First-principles data

r2SCAN+rVV10 run on five-coordinate site of α-AlF3(01-12), ligand transfer F* + AlCl(CH3)2 → CH3* + AlFCl(CH3), which hands CH3 to a top Al atom (originally bonded to 5 F), 1.92 nm² surface cell (remark: not checked against measurements) finished: ΔE_min of the bound states found relative to the separated reactants = -2.30 eV, ΔE_rxn from the most strongly bound state found to the separated products = 3.19 eV
rev-vdW-DF2//r2SCAN+rVV10 run on fluorinated α-Al2O3 (0001) surface with an F coverage of 10.2 nm⁻², ligand transfer F* + GaCl3 → Cl* + GaFCl2, which hands Cl to a top Al atom (originally bonded to 2 O and 2 F), 1.37 nm² surface cell (remark: not checked against measurements; the starting site has a lower form) finished: ΔE_min of the bound states found relative to the separated reactants = -0.97 eV, ΔE_rxn from the most strongly bound state found to the separated products = 1.51 eV
HSE06-D3(BJ)//r2SCAN+rVV10 run on AlOF in amorphous form, ligand transfer F* + AlH(CH3)2 → H* + AlF(CH3)2, which hands H to a top Al atom (originally bonded to 4 F and 2 O), 1.39 nm² surface cell (remark: not checked against measurements; one site of one small amorphous model; the starting site has a lower form) finished: ΔE_min of the bound states found relative to the separated reactants = -2.28 eV
HSE06-D3(BJ)//r2SCAN+rVV10 run on ZnF2(110) plus one ZnF2 unit, ligand transfer F* + AlCl(CH3)2 → CH3* + AlFCl(CH3), which hands CH3 to the added Zn atom (originally bonded to 5 F), 1.65 nm² surface cell (remark: not checked against measurements) finished: ΔE_min of the bound states found relative to the separated reactants = -3.40 eV